DFT results

Cd2Si2AsP3 (C2), carriers: holes; PBEsol, with the gap widened to HSE06's; ε∞ (scissor-corrected to the HSE06 gap) 10.0; static relative permittivity εr with the bandgap opened to match HSE06 12.5
Ni5Si3 (C2/c), (20-1) facet, no spin; r²SCAN; γ_surf 1.93 J/m2
HfRbF5 (P-1); PBE0 (remark: without LO-TO splitting); ω_max(Γ) 588 cm-1
CaAl2Ge2As4 (P-3m1); HSE06; theoretical min. direct gap 0.86 eV; calculated density 4.09 g/cm³
AgPt2Ra2 (Immm); r2SCAN with the coupling to phonons; Sommerfeld constant γ from r2SCAN 4.72 mJ/(mol K²)
VCu2LiS4 (P222), temperature: 300; Boltzmann equation in r2SCAN; average lattice thermal conductivity at room temperature from the Boltzmann transport equation with r2SCAN 5.41 W/mK; r2SCAN phonon thermal conductivity κph in the direction of poorest heat conduction at room temperature 1.39 W/mK; κL,max/κL,min (r2SCAN, 300 K) 6.3; mean phonon Γ/ω (r2SCAN, 300 K) 2.8 %; fractional contribution of intermode tunnelling to κph at room temperature from the phonon Boltzmann equation in r2SCAN 2.76 %
Al2S3 (Cc); a fit to the RPA's screening (on r2SCAN's bands); range-separation parameter μ 1.23 Å⁻¹
Mo2Ta (Cmcm); r²SCAN; theoretical electronic band gap 0.00 eV